Computed values

Within r2SCAN+rVV10, Ca3AsN [Pnma] is found to have a shear modulus of 51 GPa and a Young's modulus of elasticity of 121 GPa.

Within r2SCAN, beta-chromium arsenate is found to have a D_calc of 4.72 g/cc and a cohesive energy of 4.73 eV/atom.

Within r2SCAN, rock-salt cobalt(II) oxide is found to have a first-step weight loss due to O2 release of 21.4 %.

Within r2SCAN, Li2CdGe [P-3m1] is found to have a shear modulus of 30 GPa and a Young's modulus of elasticity of 72 GPa.

LaRhBi [Pnma] was studied in PBE, where its net magnetic moment μ equals 0.00 μB per atom.

KAu2As4 [Fddd] (spin-paired calculation) was studied in r2SCAN, where its D_calc equals 6.37 g/cc, its cohesive energy equals 2.92 eV/atom and its N(EF) equals 0.234 per eV per atom.

Within r2SCAN+U, Ni3(OH)2F4 [Pmn21] is found to have a max. atomic moment of 1.72 μ_B, a Js of 0.00 T and an energy of the lowest non-ferromagnetic order relative to the ferromagnetic state of -18 meV per magnetic atom.

PbAs2O6 [P-31m] was studied in r2SCAN+rVV10, where its shear modulus equals 63 GPa and its Young's modulus of elasticity equals 164 GPa.